a two-atom system of uncharged S and Kr in free space (lowest electronic state found, relative to the separate atoms) was studied in scalar-relativistic LDA (remark: not checked against measurements), where its two-body interaction energy at 1.8 Å separation equals 2.589 eV, its two-body interaction energy at 2 Å separation equals 0.763 eV, its two-body interaction energy at 2.2 Å separation equals 0.252 eV, its two-body interaction energy at 2.4 Å separation equals 0.279 eV, its two-body interaction energy at 2.6 Å separation equals 0.071 eV and its two-body interaction energy at 2.8 Å separation equals -0.081 eV.
an isolated pair of neutral Br and Xe atoms (lowest electronic state found, relative to the separate atoms) was studied in scalar-relativistic MP2 (remark: not checked against measurements), where its two-body interaction energy at 1.4 Å separation equals 54.92 eV, its two-body interaction energy at 1.5 Å separation equals 38.32 eV, its two-body interaction energy at 1.6 Å separation equals 26.94 eV, its two-body interaction energy at 1.8 Å separation equals 13.63 eV, its two-body interaction energy at 2 Å separation equals 6.736 eV and its two-body interaction energy at 2.2 Å separation equals 3.184 eV.
a two-atom system of uncharged Ag and Bi in free space (lowest electronic state found, relative to the separate atoms) was studied in scalar-relativistic CCSD(T) (remark: not checked against measurements), where its two-body interaction energy at 0.7 Å separation equals 1429.6 eV, its two-body interaction energy at 0.8 Å separation equals 852.0 eV, its two-body interaction energy at 0.9 Å separation equals 527.2 eV, its two-body interaction energy at 1 Å separation equals 336.4 eV and its two-body interaction energy at 1.1 Å separation equals 219.1 eV.
a two-atom system of uncharged Se and Os in free space (lowest electronic state found, relative to the separate atoms) was studied in scalar-relativistic r2SCAN (remark: not checked against measurements), where its two-body interaction energy at 0.35 Å separation equals 8837.3 eV, its two-body interaction energy at 0.4 Å separation equals 6045.1 eV, its two-body interaction energy at 0.45 Å separation equals 4264.8 eV, its two-body interaction energy at 0.5 Å separation equals 3052.6 eV, its two-body interaction energy at 0.6 Å separation equals 1593.9 eV and its two-body interaction energy at 0.7 Å separation equals 888.4 eV.
an isolated pair of neutral Al and Mn atoms (lowest electronic state found, relative to the separate atoms) was studied in scalar-relativistic LDA (remark: not checked against measurements), where its two-body interaction energy at 1 Å separation equals 57.97 eV, its two-body interaction energy at 1.1 Å separation equals 35.86 eV, its two-body interaction energy at 1.2 Å separation equals 22.75 eV, its two-body interaction energy at 1.3 Å separation equals 14.34 eV, its two-body interaction energy at 1.4 Å separation equals 8.887 eV and its two-body interaction energy at 1.5 Å separation equals 5.289 eV.
Within scalar-relativistic Hartree-Fock, a two-atom system of uncharged Y and Au in free space (lowest electronic state found, relative to the separate atoms) (remark: not checked against measurements) is found to have a two-body interaction energy at 0.8 Å separation of 677.1 eV, a two-body interaction energy at 0.9 Å separation of 410.9 eV, a two-body interaction energy at 1 Å separation of 253.5 eV, a two-body interaction energy at 1.1 Å separation of 159.6 eV, a two-body interaction energy at 1.2 Å separation of 102.1 eV and a two-body interaction energy at 1.3 Å separation of 66.26 eV.
Within scalar-relativistic CCSD(T), a two-atom system of uncharged C and V in free space (lowest electronic state found, relative to the separate atoms) (remark: not checked against measurements) is found to have a two-body interaction energy at 1.4 Å separation of -2.697 eV.
Within scalar-relativistic ωB97M-V, a two-atom system of uncharged Sn and Hg in free space (lowest electronic state found, relative to the separate atoms) (remark: not checked against measurements) is found to have a two-body interaction energy at 2.6 Å separation of -0.268 eV.
a two-atom system of uncharged Ca and W in free space (lowest electronic state found, relative to the separate atoms) was studied in scalar-relativistic PBE0 (remark: not checked against measurements), where its two-body interaction energy at 0.7 Å separation equals 621.8 eV, its two-body interaction energy at 0.8 Å separation equals 370.1 eV and its two-body interaction energy at 0.9 Å separation equals 225.9 eV.
Within scalar-relativistic Hartree-Fock, a two-atom system of uncharged Si and Co in free space (lowest electronic state found, relative to the separate atoms) (remark: not checked against measurements) is found to have a two-body interaction energy at 1.8 Å separation of 2.099 eV and a two-body interaction energy at 2 Å separation of 0.351 eV.
a two-atom system of uncharged Au and Bi in free space (lowest electronic state found, relative to the separate atoms) was studied in scalar-relativistic CCSD(T) (remark: not checked against measurements; lacks spin-orbit coupling, which matters here), where its two-body interaction energy at 2 Å separation equals 2.491 eV, its two-body interaction energy at 2.2 Å separation equals -0.737 eV and its two-body interaction energy at 2.4 Å separation equals -1.875 eV.
a two-atom system of uncharged Co and Xe in free space (lowest electronic state found, relative to the separate atoms) was studied in scalar-relativistic PBE0 (remark: not checked against measurements), where its two-body interaction energy at 2.2 Å separation equals 1.236 eV, its two-body interaction energy at 2.4 Å separation equals 0.608 eV, its two-body interaction energy at 2.6 Å separation equals 0.349 eV and its two-body interaction energy at 2.8 Å separation equals 0.252 eV.
Within scalar-relativistic PBE0, a two-atom system of uncharged Cl and Ru in free space (lowest electronic state found, relative to the separate atoms) (remark: not checked against measurements) is found to have a two-body interaction energy at 0.6 Å separation of 778.6 eV, a two-body interaction energy at 0.7 Å separation of 472.7 eV, a two-body interaction energy at 0.8 Å separation of 289.8 eV, a two-body interaction energy at 0.9 Å separation of 174.1 eV, a two-body interaction energy at 1 Å separation of 105.6 eV and a two-body interaction energy at 1.1 Å separation of 64.84 eV.
Within scalar-relativistic PBE0, a two-atom system of uncharged Cu and Cd in free space (lowest electronic state found, relative to the separate atoms) (remark: not checked against measurements) is found to have a two-body interaction energy at 1.3 Å separation of 40.59 eV, a two-body interaction energy at 1.4 Å separation of 25.74 eV, a two-body interaction energy at 1.5 Å separation of 16.26 eV, a two-body interaction energy at 1.6 Å separation of 10.16 eV, a two-body interaction energy at 1.8 Å separation of 3.654 eV and a two-body interaction energy at 2 Å separation of 0.939 eV.
a two-atom system of uncharged Zn and W in free space (lowest electronic state found, relative to the separate atoms) was studied in scalar-relativistic CCSD(T) (remark: not checked against measurements; lacks spin-orbit coupling, which matters here), where its two-body interaction energy at 1.8 Å separation equals 5.269 eV, its two-body interaction energy at 2 Å separation equals 1.807 eV, its two-body interaction energy at 2.2 Å separation equals 0.245 eV and its two-body interaction energy at 2.4 Å separation equals -0.371 eV.
Within scalar-relativistic MP2, a two-atom system of uncharged Ba and Hg in free space (lowest electronic state found, relative to the separate atoms) (remark: not checked against measurements) is found to have a two-body interaction energy at 1.8 Å separation of 16.61 eV, a two-body interaction energy at 2 Å separation of 8.775 eV, a two-body interaction energy at 2.2 Å separation of 4.931 eV, a two-body interaction energy at 2.4 Å separation of 2.745 eV, a two-body interaction energy at 2.6 Å separation of 1.599 eV and a two-body interaction energy at 2.8 Å separation of 0.901 eV.